Computed values

Compound	Space group	System	Theory	Remark	Result	observed
Sr2IrN2	I4/mmm	neutral N vacancy, 25-atom supercell, elemental reference states	r2SCAN	-	formation energy E_f 2.9 eV	-
Ge2PtS2Te2	-	neutral Pt vacancy in a sheet, 35-atom supercell, elemental reference states	r2SCAN	-	formation energy E_f 2.7 eV	-
HfVS2Te2	P2/m	two-dimensional structure, 2 ML	r2SCAN	-	calculated Eg 0.0 eV	-
Cs4Mg2SnSi	Amm2	-	PBEsol	-	bulk elastic modulus 12 GPa	-
Ti3IrRh2	P4/mmm	-	PBEsol	-	bulk elastic modulus 223 GPa	-
Cu2HgGeS2Se2	Fmm2	(1 1 0) facet, film 14.0 angstroms in thickness	HSE12	-	VBM depth below vacuum 5.4 eV	-
face-centered cubic zirconium	-	(1 1 0) facet, film 4.7 angstroms in thickness	PBEsol+SOC	-	vacuum work function 3.4 eV	Zr (P63/mmc): work function = 4.21 eV (polycrystal, thermionic)
LaY2In6	P6/mmm	neutral Y vacancy, 27-atom supercell, elemental reference states	PBEsol	-	formation energy E_f 2.4 eV	-
WMoRu3Co3	P-6m2	substitutional Rh on the Ru site, 1 in every 9 substituted	r2SCAN	-	ΔE_sub -0.4 eV	-
Zn4Hf3SnO12	P-1	-	PBEsol	-	conduction-band effective mass 0.30 m₀	-
Pd9CuBi2	P4/mmm	neutral Bi vacancy, 24-atom supercell, elemental reference states	N12	doubtful: it includes the strain energy of another functional's geometry	formation energy E_f 3.4 eV	-
Al2Ga2N2PSb	Amm2	-	LDA	-	density of states within about 0.4 eV of the Fermi energy 0.173 states/eV per atom	-
NbWS4	P1	neutral interstitial H atom, 36-atom simulation cell	optB88-vdW	-	density of states within about 0.4 eV of the Fermi energy 0.398 states/eV per atom	-
Y6SiTe3Se2	C2/m	-	HSE06	-	calculated Eg 0.0 eV	-
lanthanum fluorosulfide	P-6m2	(11-20) facet, film 16.4 angstroms in thickness	vdW-DF-cx	-	electron affinity χ 3.4 eV	-
tantalum triselenide	P21/m	substitutional Y on the Ta site (site 2 of 2), 1 in every 8 substituted	HSE12s	-	density of states within about 0.4 eV of the Fermi energy 0.098 states/eV per atom	-